Calculated properties

compound; case; functional; remark; result
elementary step SiFI* + * → SiI* + F* on Mo₃Si(110) with Si termination; -; RPBE//rev-vdW-DF2; "a lower path, on which other bonds change too, may exist; the barrier may be too low, as DFT didn't follow the whole path"; reaction barrier measured from the adsorbed reactant 1.09 eV
gaseous NHBr; name: bromohydridonitrogen; PBE0-D3(BJ)//ωB97X-D3(BJ); not checked against measurements; "first vertical ionization energy 10.46 eV; vertical electron affinity (VEA) 1.11 eV; EA_ad (anion is a loosely bound fragment complex) 1.51 eV; anion vertical detachment energy (anion consists of loosely bound fragments) 3.78 eV"
Si(111) whose top-layer Si atoms each carry one H; etch step (*Si)GeH2Cl + HF(g) + H2O(g) → *SiH + GeH2ClF(g) + H2O(g) (HF breaking the last Ge-Si back bond, with H2O as the proton's relay), cell area 1.15 nm²; transition-state theory on rev-vdW-DF2//r²SCAN+rVV10; r2SCAN+rVV10 missed its lab check on barriers; "log10 k (k in s⁻¹) at 25 °C, starting from the adsorbed state -19.7; log10 k (k in s⁻¹) at 250 °C, starting from the adsorbed state -6.6; log10 k (k in s⁻¹) at 600 °C, starting from the adsorbed state 0.3"
elementary step SiH₂CH₃* → SiHCH₃* + H* on the Si-terminated (011) surface of MnP-type RhSi (axes b < a < c); -; harmonic transition-state theory on r²SCAN+rVV10//rev-vdW-DF2; the same calculation in rev-vdW-DF2 missed its lab check on barriers; "log10 of the rate constant of the forward reaction in s⁻¹ at 200 °C 11.4; log10 of the rate constant of the forward reaction in s⁻¹ at 300 °C 11.7; log10 of the rate constant of the forward reaction in s⁻¹ at 400 °C 11.9; log10 of the site-normalized backward rate constant in s⁻¹ at unit coverages, 300 °C 10.5"
α-Al₂O₃; Ni_Al center, ground-state configuration in each charge state; DFT-r2SCAN; "the supercell may bias an open shell's anisotropy; not checked against measurements"; "P_min (q = 0), lowest principal value of the elastic dipole tensor Pij (P > 0 for expansion) -1.3 eV; median of the three elastic dipole tensor eigenvalues for the defect with charge 0 (positive when the crystal tends to expand) 3.7 eV; largest eigenvalue of the defect force-dipole tensor at charge 0 (positive when the defect expands the lattice) 4.6 eV"
gas-phase ion-pair formation e⁻ + InMe(OSiMe3) → In(OSiMe3)⁺ + CH3⁻ + e⁻; -; PBE0-D3(BJ)//ωB97X-D3(BJ); not checked against measurements; thermodynamic threshold energy at 0 K 8.98 eV
clean monoclinic HfO₂(1̄11) surface; "band of the skeletal bend at N bonded to two C and two Hf (mixed with the rock of CH3 bonded to N; the higher in wavenumber of 2 such; one mode per cell) at the reacting site after the step SiMe3(NMe2) → SiMe3* + NMe2*, simulation cell of 1.3 nm²"; rev-vdW-DF2; "not checked against measurements; the product may have lower forms"; infrared intensity I⊥ (per cell, field perpendicular to the surface plane) 2.7 km/mol
oxidation of the Si-Si bond in the silicon cluster model Si(OH)₃-SiH₃ by aqueous H₂O₂/HCl; multi-step oxidation pathway, 3 extra explicit waters, 1 mol L⁻¹ pre-associated etchant; PBE0-D3(BJ)/SMD//B3LYP-D4; this method missed its lab check; "ΔG‡ at 25 °C (maximum rise in G from the reactants or any prior minimum) 74.7 kJ mol⁻¹; lg(k/s⁻¹) per bond from Eyring theory at 25 °C and c(preassociated etchant) = 1 mol/L -0.3"
phosphosilicate glass with one P to eight Si (modelled as Si32P4O74); reaction Si-O + H2O → Si-OH + H-O of one molecule with one Si-O bond, at one 1.65 Å bond picked for a low product, with the attacked Si bonded to 4 O, and the leaving O to 1 P and 1 Si at an angle of 130° to the bond; r²SCAN on r²SCAN+rVV10 geometries; "the same calculation in r2SCAN+rVV10 missed its lab check on reaction energies; the glass is a bond-switching model"; energy change on reaction, starting from the free gas and the gas-free glass (negative when favoured) -0.67 eV
electron-attachment-induced cleavage of vapor-phase CrO₂F into neutral CrO₂ and the atomic fluorine anion; -; r²SCAN-D4//ωB97X-D3(BJ); "not checked against measurements; the double hybrid and the other functionals disagree"; thermodynamic threshold energy at 0 K 2.09 eV
native cobalt oxide, modelled as wurtzite CoO(0001) with 5.7 bridging OH/nm²; full inhibitor layer of aniline (bound by aniline + OH* → C6H6N* + H2O), A = 1.40 nm², θ = 3.6 molecules nm⁻²; r²SCAN+rVV10; the layer with a gap isn't in its best packing; largest gap diameter with the least tightly bound molecule missing 2.8 angstrom
bcc Mo asymmetric Σ27 35.4° (1 4̄ 1)/(1̄1 4̄ 5) grain boundary with interstitial O; rank 74 among 87 sites, lowest MLIP energy first, solute density 0.79 nm⁻²; r²SCAN + Landauer transport; this method missed its lab check on pure metals' clean boundaries; "added area-specific resistance vs. the undoped boundary 0.058 fΩ m²; areal resistance 1.00 fΩ m²; 1 − T̄ for electrons incident from the (1 4̄ 1) grain (T̄ = mean transmission probability) 55.3 %; 1 − T̄ for electrons incident from the (1̄1 4̄ 5) grain (T̄ = mean transmission probability) 54.7 %; conductance per area from the Landauer formula 0.5486 ×10¹⁵ S/m²"